Simulation summary

crystal  method  shear modulus G [GPa]  modulus of elasticity [GPa]
rock-salt scandium monosulfide  r²SCAN+rVV10  62  156